Simulation summary

We ran rMS-RPBEl on Ga<sub>3</sub>AlPN<sub>2</sub>As [#6] and found that its energy of mixing from Ga3AlP3As and Ga3AlN3As in the Pm structure is 22.38 meV/atom.